First-principles data

CsSnBi (Pnma) / HSE06 / calculated least direct gap 1.78 eV / calculated band gap with spin-orbit coupling 1.53 eV